First-principles data

P6$_{4}$22 TaSi$_{2}$(10$\bar{1}$0)/Fm$\bar{3}$m CaO(100) junction, fit 2
functional: r2SCAN+rVV10
remark: this method failed a lab check: work of separation
work of separation: 1.26 J/m²

NiGe on ZnS(001)
functional: r2SCAN with HSE06 band edges
remark: this method failed a lab check: a barrier's change between two contacts on one III–V crystal; this method failed a lab check: a barrier's change between two nitrides or other such compounds on Si or Ge
electron barrier: 1.56 eV
hole barrier: 1.80 eV